ZnCd₂Te₃ (Cmc2₁)
functional: DFT-PBEsol
E_f: -0.4 eV/atom

MoIrGeSi (P4mm)
functional: r²SCAN+SOC
E_f: -0.1 eV/atom

Zr₂Pt₂GaSb (I4̄2d), +2.4% uniaxial strain along [110]
functional: DFT-r2SCAN
mean transverse normal strain: -0.681 %

Ag₂InAlTe₄ (I4̄)
functional: DFT-PBEsol
elastic Debye temperature θ_D: 176.5 K

AlGaAsSb (R3m)
functional: DFT-HSE06
calculated E_g^dir: 0.174 eV

ZrNbFe₂ (P4/mmm)
functional: PET-OMat-S (machine-learned potential)
E_f: -0.1 eV/atom

YZr2Au (P4mm)
functional: MS-PBEl
calculated band gap: 0.0 eV

ScZrGa (I4mm)
functional: DFT-PBEsol
lowest zone-centre optic mode frequency (negative when imaginary): 151.3 cm^-1